Calculations on the (11-20) surface of InGaP2 (P3m1) (4.0 Å film) with AM05 (remark: doubtful: it includes the strain energy of another functional's geometry) yield a surface energy γ of 0.50 J/m2. Calculations on the (110) surface of rock-salt SnSe (Fm-3m) (14.7 Å film) with WC (remark: doubtful: it includes the strain energy of another functional's geometry) yield a surface energy γ of 0.44 J/m2.